compound; space group; system; theory; calculated widest DOS gap near the Fermi level E_F [eV]; calculated highest occupied to lowest unoccupied eigenvalue gap [eV]
VSe; Cmcm; -; evGW0@r2SCAN; 1.803; 1.803
SrBiBS4; P-1; neutral V_{Sr} center, supercell size: 28 atoms; hybrid DFT (HSE06); 2.372; 2.372